DFT results

compound, symmetry, case, method, result
Al3Zr, Pm-3m, "randomly placed Al atoms on Zr sites, 5.8 per 100 lattice sites, or 23% of the Zr sites", DFT-PBEsol, typical Zr–Zr NN distance 4.01 Å; typical shortest Zr–Al distance for each Zr atom 2.84 Å; typical Al–Al NN distance 2.81 Å
ZrN, Fm3̄m, "Zr lattice sites left vacant at random, 6% of Zr sites, equivalent to 2.9 per 100 total lattice sites", DFT-PBEsol, typical Zr–Zr NN distance 3.15 Å; typical shortest Zr–N distance for each Zr atom 2.23 Å; typical N–N NN distance 3.13 Å